Calculated properties

Calculations on one F atom on free-standing monovacancy (V_C) graphene (at the maximum of the minimum-energy path through the sheet) with r2SCAN+rVV10 yield a total spin magnetic moment of 1 μB.
Calculations on the surface reaction CH3NCHC(CH2)OH* → CH3NCHC(CH2)O* + H* on the Ni-terminated δ-Ni2Si(100) surface (axes b < a < c) with harmonic transition-state theory on RPBE//rev-vdW-DF2 yield a lg(k_fwd/s⁻¹) at 200 °C of 3.4, a lg(k_fwd/s⁻¹) at 300 °C of 5.0, a lg(k_fwd/s⁻¹) at 400 °C of 6.1, a log10(k_rev/s⁻¹) at 300 °C, per site at unit coverages of 5.0 and a log10 of the reaction probability per incident gas molecule at 300 °C of -6.9.
With GGA-PBEsol, we obtain for a vanadium substitutional next to the vacancy in fcc Au (at the energy minimum of the migration path) a local moment of the impurity atom of 2.2 μB and a ΔM_tot (defective minus pristine cell) of 3.1 μB.
With a mean-field microkinetic model on r2SCAN+rVV10//rev-vdW-DF2 (worse than guessing on published processes), we obtain for thermal ALD of IrSi on Si-terminated IrSi(011) (axes b < a < c) from Ir(acac)3, then SiH3CH3 (doses: 10 Pa for 2 s then 100 Pa for 10 s, with 5 s purges, acac: acetylacetonate) (remark: this model missed its lab check; growth from the precursor alone may be false; the model has no sink for the precursor's carbon, so any that stays limits growth; no growth of IrSi, with solid SiO2 favoured; that may be false, as this functional puts deposition too far uphill) a net growth per cycle (GPC) of Ir at 300 °C of 0.083 atoms/nm² and a net growth per cycle (GPC) of Si at 300 °C of 0.14 atoms/nm².